Computed values

Q: What does DFT-r2SCAN give for CaCu2Au4 [I4/mmm]?
A: The bare intraband plasma frequency ħω_p is 5.93 eV, the lowest unscreened intraband plasma energy over electric-field directions is 5.53 eV, the localised surface plasmon Q factor (−ε_1/ε_2) for 633 nm light is 0.82, the solar absorptance of an opaque sample is 32 %, the luminous transmittance T_lum for a 10 nm thin film is 32 % and the width of the photon-energy range with hyperbolic dispersion is 0.00 eV.

Task: estimate the DFT-r2SCAN result for CuInZrSe3 [P21/m].
Answer: theoretical smallest direct gap 0.41 eV

Q: What does DFT-r2SCAN give for CaLa2Cu [P4/mmm]?
A: The reflectance at 450 nm is 52 %, the reflectance at 550 nm is 60 %, the reflectance at 633 nm is 61 % and the reflectance at 650 nm is 61 %.

Q: What does DFT-r2SCAN give for BaAu10Sb [Pmmm]?
A: The mean atoms-in-molecules (AIM) basin volume for Ba is 24.6 Å^3, the mean atoms-in-molecules (AIM) basin volume for Au is 20.4 Å^3 and the mean atoms-in-molecules (AIM) basin volume for Sb is 27.3 Å^3.

Task: estimate the r²SCAN+rVV10 shifted to the HSE06 gap result for Rb2AgAu3I8 [C2/c].
Answer: real part of the refractive index at 589 nm with the electric field 27° off the a axis 1.86, n_b(589 nm) 2.30 and n (λ = 589 nm, E at 15° to c) 2.15

Task: estimate the DFT-r2SCAN result for ScRuPdZn [Pmmm].
Answer: C11 224 GPa, C12 114 GPa, C13 133 GPa, C22 248 GPa, C23 110 GPa and C33 233 GPa

Task: estimate the r²SCAN+rVV10 shifted to the HSE06 gap result for C10H8N2OS2 [P-1].
Answer: static index of refraction (electronic only) 1.95, electronic part of the relative permittivity (ε_el) 3.81, real refractive index (589 nm) 2.04, Δn (long-wavelength limit) 0.582, birefringence at a wavelength of 589 nm 0.694 and reciprocal dispersive power 12

Task: estimate the r²SCAN+rVV10 result for the 99Ru Mössbauer spectrum of RuBr3 (ruthenium(III) bromide) [P6_3/mcm].
Answer: isomer shift at Ru nuclei with respect to a metallic Ru absorber -0.68 mm/s, signed quadrupole coupling constant (QCC) of Ru 0.70 mm/s, electric field gradient V_zz at Ru 8.97 ×10²¹ V/m² and electric field gradient asymmetry η at the ruthenium nucleus 0.00

Task: estimate the DFT-HSE06 result for Ca2FePdO6 [C2/m].
Answer: max abs(m) in Fe atomic spheres 3.53 μB

Q: What does r²SCAN+U give for Ag3Cu2F7 [I4/mmm]?
A: The net magnetization is 0.00 μB/atom.

Q: What does DFT-r2SCAN give for BiCuF6 [Fm-3m]?
A: The electron band mass is 4.30 m_e.

Task: estimate the r²SCAN+U+rVV10 result for TlCaVCl6 [P312].
Answer: electric field gradient V_zz at Tl -4.16 ×10²¹ V/m², electric field gradient asymmetry η at the thallium nucleus 0.00, electric field gradient V_zz at Ca 1.29 ×10²¹ V/m², electric field gradient asymmetry η at the calcium nucleus 0.00, Ca NQCC (absolute value) 1.27 MHz and maximum calcium nuclear quadrupole resonance (NQR) frequency 0.272 MHz